Compound & Symmetry & Case & Theory & Remark & Computed band gap E$_{g}$ [eV] & experimental value \\
\hline
tetragonal Ca$_{2}$LaCP & P4mm & at a pressure of 4 GPa & PBEsol+SOC & - & 0.00 & - \\
rhombohedral Zn$_{3}$InAlO$_{6}$ & R3m & +1% (0001) biaxial strain, out-of-plane dimension fixed & HSEsol & - & 2.92 & - \\
zinc blende ZnS & F-43m & biaxially strained by -1% in the (001) plane & GW (G0W0@LDA) & - & 3.39 & unstrained ZnS (sphalerite, F-43m): band gap 3.7 eV (0 K) \\
Co2NiSi6 & P-3m1 & +1.2% uniaxial strain along [0001] & DFT-PBE & - & 0.00 & - \\
CrNiAs & P-62m & +4.5% shear strain between [11-20] and [1-100] & revPBE & - & 0.00 & - \\
ZrPtS4 & P2/m & -4.5% biaxial strain in the (100) plane & GW (G0W0@PBE) & doubtful: the step to a band edge, which was taken from another method's bands, may not hold here & 0.91 & - \\
YAl3O6 & R3 & - & HSE06@PBE & - & 6.93 & - \\
YGa5N6 & P2/m & - & LAK & - & 0.70 & - \\